Calculations on an O atom (bonded to 2 In and 1 Ga; 3.22 Å from the defect) at an O vacancy (charge 0; the missing O was bonded to 2 In and 1 Ga; nearest metals Ga at 1.7 Å, In at 1.9 Å, In at 2.7 Å, In at 3.5 Å and In at 3.6 Å) in amorphous InGaZnO4 with r²SCAN (remark: not checked against measurements; a learned potential made the glass; with the core hole its sign may differ) yield an initial-state ΔBE(O 1s) vs. the O mean in the defect-free film of -0.36 eV and an initial-state O 1s core-level binding energy shift relative to the same atom in the defect-free structure of -0.21 eV.